Simulation summary

| formula | symmetry | case | method | remark | result |
|---|---|---|---|---|---|
| InGaZnO4 | R3m | -2% equibiaxial strain in (0001) | MACE-MPA-0 (machine-learned potential) | - | atomic volume 11.9 Å³ per atom |
| SnC3O8 | C2 | - | LDA | doubtful: it includes the strain energy of another functional's geometry | ΔHf -1.34 eV per atom |
| MnFe2 | C2/m | uniaxial [100] strain of -0.75% | PBEsol | doubtful | atomic volume 10.3 Å³ per atom |
| Mn6O | P-31m | - | PBEsol | - | lattice parameter along the a axis 4.497 Å; c 3.923 Å; crystal density 8.351 g/cm3; mean distance to the closest neighbouring atom 1.923 Å; minimum first-shell distance around O 1.923 Å; maximum distance from O to its first-shell neighbors 1.923 Å |
| LuNaSSe | I41md | uniaxial [110] strain of +1% | PBE | without LO-TO splitting | highest Γ-point phonon frequency 253 1/cm |
| Mg2Zn5O7 | Cm | +1.2% biaxial strain in the (001) plane | rigid-ion Morse (force field) | - | strain energy per atom 2.328 meV/atom; average in-plane stress (tensile positive) 2.652 GPa |
| TiTaMo6 | P4/mmm | under uniaxial strain of +3% in the [100] direction, other dimensions fixed | SCAN | - | average DOS within approximately ±0.2 eV of the Fermi level 0.564 states/eV per atom |
| In3Al3N4P2 | Cm | - | PET-OMat-S (machine-learned potential) | - | arithmetic mean of the Voigt and Reuss shear moduli 41.64 GPa; Young's modulus (Voigt–Reuss–Hill average) 110.7 GPa; ν_VRH 0.329; empirically predicted hardness HV 6.288 GPa; polycrystalline longitudinal elastic wave velocity vl 5.883 km/s; polycrystalline transverse sound velocity 2.971 km/s |